1. the reaction CH3OH* → CH3* + OH* on Mo(110) precovered with 12.5 CO per nm², 1.12 nm² cell: rev-vdW-DF2 (remark: not checked against measurements) energy change of the surface reaction, each species adsorbed on its own -0.71 eV